RPBE ΔSCF on r²SCAN+rVV10 geometries predicts that a C atom (in C2H5S; bonded to 2 H, C and S) of the adsorbed product of the step EtSH → SEt* + H* (EtSH dissociates at a bond to H) on bare (111)-oriented copper surface (coverage 1.14 per nm²) (remark: not checked against measurements; the product may have lower forms) has a core-level C 1s binding-energy shift (relative to C bonded to 2 H, C and S in gaseous EtSH, after adding the adsorbate-free surface's work function) of -2.27 eV.
r²SCAN+rVV10 predicts that the reaction O-H* + MoCl5 → O-MoCl4* + HCl at a full inhibitor layer of butanethiol (bound by BuSH + OH* → C4H9S* + H2O; 2.7 per nm²) on amorphous TiO2 with 4.1 OH per 100 Å² of surface (1.46 nm² cell) (remark: an unconfirmed saddle; one patch of a glass that a learned potential made) has an interatomic distance between the reacting hydrogen and chlorine atoms at the transition state of 1.43 Å, an interatomic distance between the reacting molybdenum and oxygen atoms at the transition state of 2.11 Å, an interatomic distance between the reacting oxygen and hydrogen atoms at the transition state of 1.47 Å and an interatomic distance between the reacting molybdenum and chlorine atoms at the transition state of 3.73 Å.
rev-vdW-DF2 gives the elementary step CH2C* + O* → CHC* + OH* on Pt(111) (remark: not checked against measurements) an energy of reaction with all species adsorbed separately of 0.90 eV.
DFT-r2SCAN gives an excess nitrogen atom in a-Ta36Si14N50 (mean over cells) (remark: not checked against measurements; a saddle's energy may be too low, if the glass itself settled; a cell of the glass isn't fully settled; exchange with the host's own atoms wasn't searched, and may be easier; a learned potential made the glass) a zero-point correction to the activation energy of permeation (from N2 gas) of 0.00 eV.
DFT-PBEsol predicts that a zirconium-on-gallium substitution (Zr_{Ga}) in wurtzite gallium nitride (charge +1) (remark: from a small supercell, whose images affect the defect strongly) has a Zr–N distance to the 3 nearest N neighbors of 2.04 Å, a Zr–N stretching force constant for the 3 nearest N neighbors of 13.8 eV/Å², a d(Zr–N) for the 4th nearest N atom of 2.06 Å and a spring constant along the line from zirconium to the 4th closest nitrogen atom of 12.4 eV/Å².
HSE06 on r²SCAN+rVV10 geometries gives a pair of identically oriented InSe monolayers stacked as AbbA BccB (at -2% biaxial strain, sites lettered from the bottom, anions in capitals) (remark: not checked against measurements) a calculated band-gap energy of 2.25 eV.
rev-vdW-DF2 gives ScHCl2 on Al/Sc-terminated Al3Sc(111) a nearest-neighbour Sc_ads–Al_surf distance of 2.71 Å, a shortest Sc-Sc bond length at the adsorbate/surface interface of 3.59 Å, a nearest-neighbour Cl_ads–Sc_surf distance of 2.63 Å, a nearest-neighbour H_ads–Al_surf distance of 1.88 Å, a nearest-neighbour H_ads–Sc_surf distance of 2.16 Å and a r(Sc–Cl) within the adsorbate of 2.46 Å.
DFT-r2SCAN gives interstitial H in cubic Y2O3 [Ia-3] (charge -1, C3 symmetry, local vibrational mode: the 2nd highest of 2) a harmonic frequency of 992 cm⁻¹ and a harmonic frequency with the defect's H replaced by D of 725 cm⁻¹.
DFT-PBEsol predicts that Sr2TiO4:La,Sc (RP structure, 2 La_Sr and 2 Sc_Ti per 4 f.u.) (lowest arrangement found, stress-free, space group Pc) (remark: not checked against measurements) has a calculated band-gap energy of 2.93 eV.
scalar-relativistic ωB97M-V gives an isolated Sc⁰–Ta⁰ atom pair (lowest electronic state found, spin-unrestricted) (remark: unlike r2SCAN's) a net number of unpaired electrons at 1.3 Å of 2, a net number of unpaired electrons at 1.4 Å of 2, a net number of unpaired electrons at 1.5 Å of 2 and a net number of unpaired electrons at 1.6 Å of 2.
ωB97M-V//ωB97X-D3(BJ) gives the gas-phase dissociation BMe2(OCH2CF3) → BMe2 + OCH2CF3 (remark: not checked against measurements) a bond dissociation energy at 0 K of 5.94 eV.
DFT-HSE06 gives the nitrogen–vacancy complex (N_{O}–V_{Ga}) in monoclinic gallium oxide (charge -1, spin 1/2, on the Ga site with 4 O at a mean 1.84 Å and the O site with 3 Ga at a mean 1.87 Å, about C1 symmetry, nucleus: Ga with 3 O at 1.83 to 1.88 Å and 1 N at 1.93 Å, 1.93 Å from the atom with the most spin) (remark: this charge is never the stable one; the isotropic part lacks core polarization) a smallest-magnitude principal value of the ⁶⁹Ga hyperfine tensor of -97.2 MHz, an intermediate-magnitude principal value of the ⁶⁹Ga hyperfine tensor of -112 MHz and a ⁶⁹Ga principal hyperfine coupling constant (largest in magnitude) of -118 MHz.